Calculated properties

monoclinic Hg₃O₂Cl₂ [P2₁/c]
functional: r2SCAN meta-GGA
average Bader volume of Hg: 20.5 Å³
average Bader volume of O: 12.3 Å³
average Bader volume of Cl: 26.4 Å³

triclinic RhFeCa₂O₆ [P-1]
functional: r²SCAN+U
volume per atom: 11.3 Å^3/atom